Formula, Space group, System, Method, Result
reidite (ZrSiO4), -, +0.8% equibiaxial strain in (001), GGA-PBEsol, "energy relative to the unstrained cell 1.886 meV/atom; mean in-plane stress, positive in tension 3.827 GPa"
TiVGe, "P-62m, #189", -, HSE06 hybrid DFT, net moment 0.53 μB/atom